* AuBiO2 [P21/m], (001) surface, 11.8 Å film: PBEsol surface energy per unit area 0.23 J/m^2